First-principles data

We ran PBEsol+DMFT on IrCo2Ni2Al5 (space group P4mm) and found that its largest long-lived d-shell local moment in the paramagnetic state is 0.333 Bohr magnetons and its largest unscreened (instantaneous) d-shell local moment is 1.336 Bohr magnetons.
We ran PBEsol+DMFT on TiW2HfO8 (space group Immm) and found that its largest long-lived d-shell local moment in the paramagnetic state is 0.048 Bohr magnetons, its largest unscreened (instantaneous) d-shell local moment is 1.179 Bohr magnetons and its mass enhancement factor is 1.023.
When Fe_Mn in TiMnNa2S4 (space group P2/m) (1/4 substitution) is calculated with PBEsol+DMFT, the largest long-lived d-shell local moment in the paramagnetic state is 4.386 Bohr magnetons and the largest unscreened (instantaneous) d-shell local moment is 4.443 Bohr magnetons.
When eta-Fe5Si3 is calculated with PBEsol+DMFT, the largest long-lived d-shell local moment in the paramagnetic state is 1.068 Bohr magnetons and the largest unscreened (instantaneous) d-shell local moment is 1.992 Bohr magnetons.